DFT results

| Formula | Space group | experiment | Method | r2SCAN-calculated ε_inf |
|---|---|---|---|---|
| trigonal Rb2KScB2O6 | P-3m1 | - | DFT (r2SCAN) | 2.97 |
| Ba2CuO2Cl | R3m | - | DFT (r2SCAN) | 3.57 |
| monoclinic AuLi2Cl3 | P2/c | - | DFT (r2SCAN) | 3.54 |
| cinnabar (HgS) | P3221 | electronic permittivity = 7.9 (α, along c) | DFT (r2SCAN) | 7.65 |
| rhombohedral HfBe2Ba2O6 | R-3m | - | DFT (r2SCAN) | 3.72 |
| triclinic Au3CuS2 | P-1 | - | DFT (r2SCAN) | 8.04 |
| tetragonal MoO3 | P4/ncc | MoO3 (Pnma): electronic permittivity = 5.31 | DFT (r2SCAN) | 7.38 |
| tetragonal AlInCdTe4 | I-4 | - | DFT (r2SCAN) | 7.87 |
| ScAl(OH)6 | Pc | - | DFT (r2SCAN) | 2.72 |
| orthorhombic TiZnLi2O4 | C222_1 | - | DFT (r2SCAN) | 3.32 |
| monoclinic Cu3KS2 | C2/m | - | DFT (r2SCAN) | 7.18 |
| cubic RbCsPoF6 | F-43m | - | DFT (r2SCAN) | 2.16 |
| cubic InLiK2F6 | Fm-3m | - | DFT (r2SCAN) | 2.09 |
| tetragonal Ag2SrSiS4 | I-42m | - | DFT (r2SCAN) | 5.73 |
| orthorhombic IrOF | Pmn2_1 | - | DFT (r2SCAN) | 9.66 |
| cubic LaBa2SbO6 | Fm-3m | - | DFT (r2SCAN) | 3.99 |